EAM (force field) gives intermetallic ZrTiCo$_{2}$Ni$_{12}$ (space group #139) a Debye characteristic temperature from elastic data of 412.4 K.